{"compound": "ordered Hf0.5Zr0.5O2", "space_group": "#7", "system": "chromium incorporated on the hafnium sublattice, polar orthorhombic phase, Hf and Zr in alternate (001) planes, charge 0, spin 1, about C1 symmetry, nucleus: O with 1 Cr at 2.12 Å, 2 Zr at 2.14 to 2.34 Å and 1 Hf at 2.25 Å, 2.12 Å from the atom with the most spin", "method": "r2SCAN on HSE06 geometries", "¹⁷O nuclear quadrupole coupling e²Qq/h [MHz]": -1.71, "net spin within the atom's Voronoi cell [electrons]": 0.013}
{"compound": "gaseous BCl3(NHMe2)", "system": "name: trichloro(dimethylamine)boron", "method": "binary-encounter-Bethe (BEB) theory on G0W0 levels//ωB97X-D3(BJ)", "remark": "not checked against measurements", "ionization rate constant K_iz for Maxwellian electrons at T_e = 2 eV [m³/s]": 4.3e-16, "ionization rate constant K_iz for Maxwellian electrons at T_e = 3 eV [m³/s]": 3.9e-15, "ionization rate constant K_iz for Maxwellian electrons at T_e = 5 eV [m³/s]": 2.7e-14, "ionization rate constant K_iz for Maxwellian electrons at T_e = 10 eV [m³/s]": 1.4e-13}
{"compound": "amorphous indium gallium oxide with an atomic In:Ga ratio of 1:2", "system": "O atom (bonded to 2 In and 1 Ga at 1.91 to 2.16 Å), pristine, quenched model 5", "method": "r2SCAN with semicore states", "remark": "such values missed their lab check; a learned potential made the glass", "¹⁷O quadrupolar coupling constant C_Q [MHz]": 5.90}
{"compound": "second transition state in the aqueous oxidation of the Ge-Si bond of Ge(GeH3)(SiH3)(OH)-SiH3 (a cluster model of SiGe) by peracetic acid", "system": "3 further explicit waters, etchant at 1 mol/L, multistep oxidation; at this point: Ge-O forms, Ge-Si breaks and O-O breaks", "method": "ωB97M-V/SMD//B3LYP-D4", "Ge-Si Wiberg bond order (bond to the leaving group)": 0.72, "IAO net charge q(Ge) of the central atom [e]": 0.23, "leaving-silicon IAO charge [e]": 0.71, "Wiberg bond index of the forming Ge–O bond": 0.14}
{"compound": "HfO2 with the monoclinic P21/c structure, Y acceptors on 6.25% of the cation sublattice, O-site vacancies (1.56%) providing charge compensation", "system": "in-plane lattice fixed to the polar phase's (001) plane at +2% biaxial strain, most stable orientation of this phase, one Hf30Y2O63 special quasirandom structure", "method": "DFT-r2SCAN", "remark": "not checked against measurements", "total energy relative to the ferroelectric orthorhombic (Pca2_1) film [meV per formula unit]": -80.9}
{"compound": "a Ge vacancy near the interface of pseudomorphic Si0.5Ge0.5 on Si(001)", "system": "7.7 Å into the Si0.5Ge0.5 from interface 1, at a site bonded to 3 Ge + 1 Si", "method": "TASK", "remark": "one site in one model; shallow levels aren't counted; a nearby site is lower; a lower state of another sort isn't counted; the defect moves or rebonds away from this site", "preferred charge state in the p-type limit (Fermi level at the Si0.5Ge0.5 VBM) [e]": 0.00, "favored charge state under n-type-limit conditions, E_F = E_C of Si0.5Ge0.5 [e]": -2}
{"compound": "c-diindium trioxide", "system": "complex of gallium incorporated on the indium sublattice and zinc incorporated on the indium sublattice, charge 0, spin 1/2, on the In site with 6 O at a mean 2.18 Å and the In site with 6 O at a mean 2.19 Å, about C1 symmetry, nucleus: O with 1 Ga at 1.97 Å and 2 In at 2.20 to 2.23 Å, 2.74 Å from the atom with the most spin", "method": "DFT-HSE06", "remark": "a lower, rearranged state exists", "¹⁷O principal hyperfine coupling constant (smallest in magnitude) [MHz]": 1.23, "¹⁷O HFC principal value A_ii (second largest in magnitude) [MHz]": 1.28, "oxygen-17 hyperfine interaction tensor eigenvalue farthest from zero [MHz]": -26.6, "core contribution to the ¹⁷O Fermi contact term [MHz]": 7.83}
{"compound": "dissociation step N2H4(ad) → 2 NH2(ad) on Ir(111) initially covered with 3.1 × 10¹⁴ acac per cm²", "system": "1.61 nm² cell, acac: acetylacetonate", "method": "harmonic transition-state theory on optB88-vdW//rev-vdW-DF2", "remark": "the same calculation in rev-vdW-DF2 missed its lab check on clean surfaces' barriers; the layer rearranges into a higher form than its reference, and a lower one may exist; the layer has a lower arrangement that the search missed; the search may have missed a lower arrangement of the layer", "log₁₀ of the forward rate constant k_f (s⁻¹) at 200 °C": 8.0, "log₁₀ of the forward rate constant k_f (s⁻¹) at 300 °C": 8.9, "log₁₀ of the forward rate constant k_f (s⁻¹) at 400 °C": 9.7}
{"compound": "bare wurtzite ZnO(10-10)", "system": "N atom (in C4H12NSi; bonded to 2 C and Si, and to Zn of the surface) of the adsorbed product of the step SiH2(NEt2)2 → SiH2(NEt2)* + NEt2*, coverage 0.75 per nm²", "method": "PBEsol ΔSCF on r2SCAN+rVV10 geometries", "remark": "not checked against measurements; the product may have lower forms", "N 1s binding energy shift with respect to N bonded to 2 C and Si in vapour-phase SiH2(NEt2)2 [eV]": 1.02}
{"compound": "ordered In0.75Al0.25As", "space_group": "#215", "system": "bismuth incorporated on the aluminum sublattice, chemically ordered alloy", "method": "DD-RSH-CAM", "upper limit of the stable charge-state range [e]": 2, "minimum stable charge q_min [e]": 0.00}
{"compound": "CHCHCCH(O)CH2CH2CC(ads) → CHCHCCH(O)CH2CHCC(ads) + H(ads) on the Rh(100) surface", "method": "RPBE//rev-vdW-DF2", "reaction barrier measured from the adsorbed reactant [eV]": 1.32}
{"compound": "C", "space_group": "Fd-3m", "system": "Mg on C's site next to O on C's site, charge -1, spin 1/2, about Cs symmetry, nucleus: C with 4 C at 1.50 to 1.56 Å, 1.5 Å from the atom with the most spin", "method": "DD-PBE0 on HSE06 geometries", "isotropic ¹³C hyperfine coupling constant [MHz]": -20.2, "anisotropic ¹³C HFC A_aniso (A∥ = A_iso + 2A_aniso) [MHz]": -0.81, "net spin within the atom's Voronoi cell [electrons]": -0.006}